With DFT (r2SCAN), we obtain for orthorhombic LaEuZr₂O₇ [Imma, No. 74] a first-neighbor distance r(Zr–O) of 2.09 Å, a first-neighbor distance r(Eu–O) of 2.27 Å and a first-neighbor distance r(La–O) of 2.37 Å. Calculations on MgRh2Bi4 [R-3m] with r²SCAN+rVV10 yield a number of 4d electrons per rhodium atom in filled states of 8.5, an occupied Rh 4d band center relative to the Fermi level of -2.21 eV, a number of 6s electrons per bismuth atom in filled states of 1.8, an occupied Bi 6s band center relative to the Fermi level of -10.98 eV, a number of 6p electrons per bismuth atom in filled states of 3.3 and an occupied Bi 6p band center relative to the Fermi level of -3.05 eV. Calculations on trigonal CsSrTmBr₆ [P312, No. 149] with r²SCAN+rVV10 yield a conduction-band density-of-states effective mass of 7.2 m_e, an effective density of states at the conduction band edge at 300 K of 4.8e+20 cm⁻³, an energy separation to the next conduction band of 0.01 eV, a hole effective mass of 10 m_e, a hole density-of-states effective mass of 11 m_e and a valence-band effective DOS at 300 K of 8.8e+20 cm⁻³. With r²SCAN + SOC, we obtain for monoclinic Ti₃SnO₈ [P2, No. 3] a SOC-corrected r2SCAN band gap of 2.85 eV. With DFT (r2SCAN), we obtain for cubic CuV₄Se₈ [F-43m, No. 216] a saturation magnetisation μ_0M_s of 0.26 T and a spin polarization ratio at the Fermi level of 51 %. Calculations on Sr4SnRuO8 [P4/mmm] with hybrid DFT (HSE06) yield a calculated band gap in one spin channel of 1.21 eV. With DFT (r2SCAN), we obtain for hexagonal MgFe₃B₂ [P6₄22, No. 181] a mean atoms-in-molecules (AIM) basin volume for Mg of 5.4 Å³, a mean atoms-in-molecules (AIM) basin volume for Fe of 12.8 Å³ and a mean atoms-in-molecules (AIM) basin volume for B of 9.4 Å³. Calculations on orthorhombic BaCaAuZn [Amm2, No. 38] with DFT (r2SCAN) yield a ρ × λ (worst axis) of 35.5 ×10⁻¹⁶ Ω m².